Computed values

| Compound | Symmetry | Functional | Mean linear thermal expansion at 300 K in the full quasi-harmonic approximation by PBEsol [10⁻⁶/K] | Share of the positive part of the expansion at 300 K that modes with a negative Grüneisen parameter cancel, by PBEsol [%] |
|---|---|---|---|---|
| Co3RuPd2 | P2_1/m, #11 | GGA-PBEsol | 11.2 | 0.00 |